r²SCAN gives Li2Na (space group #227) a net moment of 0.00 μB/atom.
r²SCAN gives Nb3Ba2RbO10 (space group #63) a net moment of 0.00 μB/atom.
r²SCAN+rVV10 gives Bi2Zr3Sb (space group #63) a net moment of 0.00 μB/atom.
r²SCAN predicts that Cs2ZrSeCl4 (space group Cmcm) has a net moment of 0.00 μB/atom.
r²SCAN+U gives Li6V9O24P4 (space group #164) (remark: the magnetic order is undecided) a net moment of 0.16 μB/atom.